DFT results

Crystal, Symmetry, System, Method, Result
cesium scandium chloride CsScCl3, P63/mmc, "(21-30) slab, top layer half a layer of Cl, then Cl (out of CsCl), Cs (out of CsCl), half a layer of Cl and 2 Sc", r2SCAN+rVV10, outward relaxation of surface Cl atoms relative to the slab center -0.04 angstrom
yttrium rhodium silicide YRh3Si2, Imma, "(101) slab, top layer 2 Si, then YRh2", r2SCAN, work function Φ 4.50 eV
ordered PbZr0.5Ti0.5O3, R3m, H at an interstitial site (H_i), HSE06, luminescence band width at 300 K for capture of a hole by the defect with charge 0 0.63 eV
β-ZrSi (001) surface, Cmcm, "top layer ZrSi, then ZrSi", r2SCAN, work function Φ 3.54 eV